When NaMoO3 in Pm-3m (thickness: 50) is calculated with FDTD, the T_vis is 73.2 %, the T_sol is 43.9 % and the selectivity is 1.67.